Compound & Space group & Case & Functional & Median energy of optical excitations [eV] \\
\hline
Li4Cl3Br & Pm-3m & - & mTASK & 13.43 \\
ordered MgTe$_{0.75}$Se$_{0.25}$ & Pm$\bar{3}$m, no. 221 & - & M06-SX & 5.549 \\
Sr2HfZrO6 & P4/m & - & DD-r²SCANH & 11.27 \\
2H-SiC & P63mc & Ge substituting for Si, 1 in 24 & MGGAC & 8.553 \\